DFT results

NaBa₄U₃O₁₂ (Im-3m) | r2SCAN+U | average QTAIM atomic volume of Na: 7.8 Å3 | average QTAIM atomic volume of Ba: 25.2 Å3 | average QTAIM atomic volume of U: 14.7 Å3 | average QTAIM atomic volume of O: 15.4 Å3
Mg₂Ag₅Al₃ (C2/m) | DFT-r2SCAN | average QTAIM atomic volume of Mg: 6.6 Å3 | average QTAIM atomic volume of Ag: 24.0 Å3 | average QTAIM atomic volume of Al: 15.5 Å3
Ti₂Co₂RhIrSi₂ (P-4m2) | DFT-r2SCAN | average QTAIM atomic volume of Ti: 8.7 Å3 | average QTAIM atomic volume of Co: 11.7 Å3 | average QTAIM atomic volume of Rh: 17.5 Å3 | average QTAIM atomic volume of Ir: 20.0 Å3 | average QTAIM atomic volume of Si: 12.6 Å3
Sr₃CaZn (C2/m) | DFT-r2SCAN | average QTAIM atomic volume of Sr: 37.4 Å3 | average QTAIM atomic volume of Ca: 74.5 Å3 | average QTAIM atomic volume of Zn: 41.4 Å3
NiRh₆Pt₅ (Immm) | DFT-r2SCAN | average QTAIM atomic volume of Ni: 10.2 Å3 | average QTAIM atomic volume of Rh: 13.7 Å3 | average QTAIM atomic volume of Pt: 15.7 Å3
PdAg₂Au₈ (C2/m) | DFT-r2SCAN | average QTAIM atomic volume of Pd: 15.4 Å3 | average QTAIM atomic volume of Ag: 15.3 Å3 | average QTAIM atomic volume of Au: 17.9 Å3
Tl2CaCl4 (Pbca) | r2SCAN+rVV10 | average QTAIM atomic volume of Tl: 33.9 Å3 | average QTAIM atomic volume of Ca: 12.8 Å3 | average QTAIM atomic volume of Cl: 33.6 Å3
Ta2CoP (P21/m) | DFT-r2SCAN | average QTAIM atomic volume of Ta: 13.9 Å3 | average QTAIM atomic volume of Co: 13.3 Å3 | average QTAIM atomic volume of P: 15.9 Å3
Cs₂IrCl₂F₄ (I4/mmm) | r2SCAN+rVV10 | average QTAIM atomic volume of Cs: 34.0 Å3 | average QTAIM atomic volume of Ir: 12.5 Å3 | average QTAIM atomic volume of Cl: 28.8 Å3 | average QTAIM atomic volume of F: 15.1 Å3
Hf₂Fe₃Si₄ (Cmce) | DFT-r2SCAN | average QTAIM atomic volume of Hf: 12.9 Å3 | average QTAIM atomic volume of Fe: 12.6 Å3 | average QTAIM atomic volume of Si: 14.3 Å3
MgInGaS4 (Imma) | DFT-r2SCAN | average QTAIM atomic volume of Mg: 5.6 Å3 | average QTAIM atomic volume of In: 14.6 Å3 | average QTAIM atomic volume of Ga: 13.2 Å3 | average QTAIM atomic volume of S: 27.6 Å3
CaPtH6 (R-3m) | DFT-r2SCAN | average QTAIM atomic volume of Ca: 13.7 Å3 | average QTAIM atomic volume of Pt: 20.7 Å3 | average QTAIM atomic volume of H: 6.7 Å3
AgCr₃O₉ (C222₁) | r2SCAN+U | average QTAIM atomic volume of Ag: 18.5 Å3 | average QTAIM atomic volume of Cr: 7.7 Å3 | average QTAIM atomic volume of O: 17.0 Å3
Y₆Au₂C (P2₁/c) | DFT-r2SCAN | average QTAIM atomic volume of Y: 19.3 Å3 | average QTAIM atomic volume of Au: 43.6 Å3 | average QTAIM atomic volume of C: 19.8 Å3
TaCuAu (P-6m2) | DFT-r2SCAN | average QTAIM atomic volume of Ta: 14.3 Å3 | average QTAIM atomic volume of Cu: 12.8 Å3 | average QTAIM atomic volume of Au: 18.9 Å3
Co₂PdPt (Cmmm) | DFT-r2SCAN | average QTAIM atomic volume of Co: 10.5 Å3 | average QTAIM atomic volume of Pd: 15.0 Å3 | average QTAIM atomic volume of Pt: 17.0 Å3
V₂CrPd₉ (P4/mmm) | DFT-r2SCAN | average QTAIM atomic volume of V: 10.1 Å3 | average QTAIM atomic volume of Cr: 10.9 Å3 | average QTAIM atomic volume of Pd: 16.1 Å3
KZnPuBr6 (P-31c) | r2SCAN+U | average QTAIM atomic volume of K: 23.1 Å3 | average QTAIM atomic volume of Zn: 11.7 Å3 | average QTAIM atomic volume of Pu: 21.7 Å3 | average QTAIM atomic volume of Br: 41.4 Å3
Cu₃Ag₃Zn₂ (Amm2) | DFT-r2SCAN | average QTAIM atomic volume of Cu: 13.2 Å3 | average QTAIM atomic volume of Ag: 16.4 Å3 | average QTAIM atomic volume of Zn: 12.8 Å3
Rb₂Hg₂CdSe₄ (C2/m) | r2SCAN+rVV10 | average QTAIM atomic volume of Rb: 28.0 Å3 | average QTAIM atomic volume of Hg: 24.4 Å3 | average QTAIM atomic volume of Cd: 19.6 Å3 | average QTAIM atomic volume of Se: 34.6 Å3
ScMg₃Ag₂ (Pmc2₁) | DFT-r2SCAN | average QTAIM atomic volume of Sc: 13.7 Å3 | average QTAIM atomic volume of Mg: 7.9 Å3 | average QTAIM atomic volume of Ag: 41.9 Å3
Sr₂Ga₃Al₄Sn (P-4m2) | DFT-r2SCAN | average QTAIM atomic volume of Sr: 19.9 Å3 | average QTAIM atomic volume of Ga: 29.9 Å3 | average QTAIM atomic volume of Al: 15.5 Å3 | average QTAIM atomic volume of Sn: 33.6 Å3
Ba₃InGa₄ (C2/m) | DFT-r2SCAN | average QTAIM atomic volume of Ba: 30.6 Å3 | average QTAIM atomic volume of In: 45.8 Å3 | average QTAIM atomic volume of Ga: 28.2 Å3
La₂Ga₃Ge (P-6m2) | DFT-r2SCAN | average QTAIM atomic volume of La: 24.1 Å3 | average QTAIM atomic volume of Ga: 22.6 Å3 | average QTAIM atomic volume of Ge: 25.3 Å3
LiAg₃TiSe₄ (P-43m) | r2SCAN+rVV10 | average QTAIM atomic volume of Li: 4.8 Å3 | average QTAIM atomic volume of Ag: 22.8 Å3 | average QTAIM atomic volume of Ti: 10.8 Å3 | average QTAIM atomic volume of Se: 35.1 Å3
C2H3F2NO (P21/c) | r2SCAN+rVV10 | average QTAIM atomic volume of C: 5.1 Å3 | average QTAIM atomic volume of H: 3.2 Å3 | average QTAIM atomic volume of O: 15.9 Å3 | average QTAIM atomic volume of N: 15.6 Å3 | average QTAIM atomic volume of F: 14.3 Å3
CaIr₃Si₂ (P6/mmm) | DFT-r2SCAN | average QTAIM atomic volume of Ca: 12.9 Å3 | average QTAIM atomic volume of Ir: 21.7 Å3 | average QTAIM atomic volume of Si: 9.9 Å3
LiEuB₃S₆ (Cc) | DFT-r2SCAN | average QTAIM atomic volume of Li: 4.0 Å3 | average QTAIM atomic volume of Eu: 20.8 Å3 | average QTAIM atomic volume of B: 4.3 Å3 | average QTAIM atomic volume of S: 31.5 Å3
Er₄Po₃S₄ (C2/m) | r2SCAN+rVV10 | average QTAIM atomic volume of Er: 15.7 Å3 | average QTAIM atomic volume of Po: 42.4 Å3 | average QTAIM atomic volume of S: 27.5 Å3
Ni₂PdSe₄ (Fd-3m) | DFT-r2SCAN | average QTAIM atomic volume of Ni: 10.7 Å3 | average QTAIM atomic volume of Pd: 21.3 Å3 | average QTAIM atomic volume of Se: 22.1 Å3
K₂Cr₂HAsO₁₀ (P3₂) | DFT-r2SCAN | average QTAIM atomic volume of K: 19.4 Å3 | average QTAIM atomic volume of Cr: 7.5 Å3 | average QTAIM atomic volume of H: 1.3 Å3 | average QTAIM atomic volume of As: 8.0 Å3 | average QTAIM atomic volume of O: 18.5 Å3
Ca₂In₆Ga (Cmmm) | DFT-r2SCAN | average QTAIM atomic volume of Ca: 15.5 Å3 | average QTAIM atomic volume of In: 29.9 Å3 | average QTAIM atomic volume of Ga: 23.9 Å3